DFT results

## zirconium indium carbide Zr₂InC [R3̄m, rhombohedral], neutral antisite Zr on the In sublattice, 52-atom cell, μ_i = μ_i(pure element)
PET-OMat-S (machine-learned potential) results
formation enthalpy: 1.31 eV

## Mg-Mn-Au compound MgMnAu₁₄ [P4/mmm, tetragonal], neutral H interstitial, 32-atom cell, μ_i = μ_i(pure element)
BEEF-vdW results
remark: doubtful: it includes the strain energy of another functional's geometry
formation enthalpy: 1.39 eV

## La-Rh-Sn compound La₆RhSn₂ [P31m, trigonal], neutral missing La atom (12-fold site), 27-atom cell, μ_i = μ_i(pure element)
r2SCAN results
formation enthalpy: 1.03 eV

## In9Sn2Bi [P4/mmm], neutral In-on-Sn antisite, 24-atom cell, from the pure elements
r2SCAN+SOC results
remark: doubtful: it includes the strain energy of another functional's geometry
formation enthalpy: -0.28 eV

## TaRu3B [Pm-3m], neutral B vacancy, 35-atom cell, from the pure elements
PBEsol results
formation enthalpy: -0.06 eV

## cesium copper arsenide CsCuAs [C2/m, monoclinic], neutral missing As atom, 36-atom cell, μ_i = μ_i(pure element)
PET-MAD-S 1.6 (machine-learned potential) results
formation enthalpy: 1.67 eV

## nickel hafnium germanide Ni₂HfGe₂ [P4/nmm, tetragonal], neutral missing Ni atom (4-fold site), 40-atom cell, μ_i = μ_i(pure element)
r2SCAN results
formation enthalpy: 1.01 eV

## yttrium scandium aluminum nitride Y₃Sc₄AlN₈ [P2, monoclinic], neutral missing Sc atom (site 1 of 4), 32-atom cell, μ_i = μ_i(pure element)
HSE06 results
remark: doubtful: it includes the strain energy of another functional's geometry
formation enthalpy: 11.04 eV

## ordered In₀.₅Ga₀.₅P₀.₅As₀.₅ [Pm, monoclinic], neutral missing Ga atom (site 3 of 3), 24-atom cell, μ_i = μ_i(pure element)
MACE-MPA-0 (machine-learned potential) results
formation enthalpy: 2.82 eV

## Sc-Pt-Au compound Sc₄PtAu₃ [Pmmm, orthorhombic], neutral missing Sc atom (next to 8 Au), 32-atom cell, μ_i = μ_i(pure element)
PET-OMAD-S (machine-learned potential) results
formation enthalpy: 1.92 eV

## titanium tin nitride Ti₂SnN [P6₃/mmc, hexagonal], neutral missing Ti atom, 32-atom cell, μ_i = μ_i(pure element)
SCAN+rVV10 results
remark: doubtful: it includes the strain energy of another functional's geometry
formation enthalpy: 2.19 eV

## potassium nickel rhodium chloride KNiRhCl₆ [P312, trigonal], neutral Cl interstitial, 27-atom cell, μ_i = μ_i(pure element)
r2SCAN results
formation enthalpy: 0.98 eV

## Ru-Ni-Cu-Al compound RuNiCu₈Al₂ [P3m1, trigonal], neutral antisite Ru on the Cu sublattice (site 8 of 8), 36-atom cell, μ_i = μ_i(pure element)
r2SCAN+SOC results
formation enthalpy: -0.02 eV

## indium gallium arsenide In₂GaAs₃ [Pm, monoclinic], neutral missing In atom (site 2 of 4), 24-atom cell, μ_i = μ_i(pure element)
SCAN+rVV10 results
remark: doubtful: it includes the strain energy of another functional's geometry
formation enthalpy: 3.52 eV

## Sr-Pt-Pd compound Sr₃PtPd₈ [C2/m, monoclinic], neutral antisite Pt on the Pd sublattice (6-fold site), 36-atom cell, μ_i = μ_i(pure element)
MACE-MPA-0 (machine-learned potential) results
formation enthalpy: -0.06 eV

## ordered Hf₂CSi₀.₅Ge₀.₅ [P6̄m2, hexagonal], neutral antisite Ge on the C sublattice, 32-atom cell, μ_i = μ_i(pure element)
HSE06 results
remark: doubtful: it includes the strain energy of another functional's geometry
formation enthalpy: 3.85 eV

## rubidium hexaiodopalladate(IV) [I4/m, tetragonal], neutral missing I atom (5-fold site), 36-atom cell, μ_i = μ_i(pure element)
MS2 results
remark: doubtful: it includes the strain energy of another functional's geometry
formation enthalpy: 0.78 eV

## As3 S2 Sb1 Sc6 [P1̄, triclinic], neutral missing As atom (site 1 of 2), 36-atom cell, μ_i = μ_i(pure element)
r2SCAN+SOC results
remark: doubtful: it includes the strain energy of another functional's geometry
formation enthalpy: 3.80 eV

## lead tin sulfide Pb₅SnS₆ [C2/m, monoclinic], neutral antisite S on the Pb sublattice (site 1 of 3), 36-atom cell, μ_i = μ_i(pure element)
r2SCAN+rVV10+SOC results
remark: doubtful: it includes the strain energy of another functional's geometry
formation enthalpy: 1.46 eV

## ordered BaMg₀.₅Zn₁.₅Al₂ [P4̄m2, tetragonal], neutral missing Zn atom (4-fold site), 30-atom cell, μ_i = μ_i(pure element)
PBEsol results
formation enthalpy: 1.58 eV

## F2 H1 Li1 [R3̄m, rhombohedral], neutral missing F atom, 32-atom cell, μ_i = μ_i(pure element)
SevenNet-l3i5 (machine-learned potential) results
formation enthalpy: 6.20 eV

## rubidium gallium hafnium oxide RbGaHf₂O₆ [P4/mmm, tetragonal], neutral antisite Ga on the Hf sublattice, 30-atom cell, μ_i = μ_i(pure element)
PBEsol results
formation enthalpy: 6.75 eV

## strontium scandium antimonide SrScSb [P4/nmm, tetragonal], neutral antisite Sc on the Sb sublattice, 24-atom cell, μ_i = μ_i(pure element)
MS-B86bl results
remark: doubtful: it includes the strain energy of another functional's geometry
formation enthalpy: 4.24 eV

## ordered HfAs₀.₅P₀.₅ [R3m, rhombohedral], neutral missing Hf atom (site 2 of 2), 52-atom cell, μ_i = μ_i(pure element)
MACE-MPA-0 (machine-learned potential) results
formation enthalpy: 2.77 eV

## Mg-Cu-In compound Mg₃Cu₈In [Cm, monoclinic], neutral missing Cu atom (site 6 of 6), 36-atom cell, μ_i = μ_i(pure element)
PBEsol results
formation enthalpy: 1.16 eV

## In2PBi [I-42d], neutral P vacancy, 32-atom cell, from the pure elements
PBEsol results
remark: doubtful
formation enthalpy: 1.79 eV

## S2 Sn1 Te2 Zr1 [P3̄m1, trigonal], neutral H interstitial, 24-atom cell, μ_i = μ_i(pure element)
r2SCAN+D3(BJ) results
formation enthalpy: 0.68 eV

## Co3Sn7 [Im-3m], neutral Sn vacancy (7-fold site), 40-atom cell, Co-rich
MACE-MPA-0 (machine-learned potential) results
formation enthalpy: 0.18 eV

## Sc6AlSn [P4/mmm], neutral Al-on-Sc antisite (next to 8 Sc and 4 Sn), 32-atom cell, from the pure elements
HSE06 results
remark: doubtful: it includes the strain energy of another functional's geometry
formation enthalpy: -0.54 eV

## calcium magnesium scandium oxide CaMgSc₄O₈ [R3m, rhombohedral], neutral missing O atom (next to 4 Sc), 28-atom cell, μ_i = μ_i(pure element)
PBEsol results
formation enthalpy: 6.74 eV

## Sr-Pt-Sn compound Sr₃PtSn₃ [P1̄, triclinic], neutral missing Sr atom (15-fold site), 28-atom cell, μ_i = μ_i(pure element)
HSE06 results
remark: doubtful: it includes the strain energy of another functional's geometry
formation enthalpy: 2.86 eV

## TiVW4N6 [Pm], neutral W vacancy (site 2 of 4), 24-atom cell, from the pure elements
PET-OMat-S (machine-learned potential) results
formation enthalpy: -0.81 eV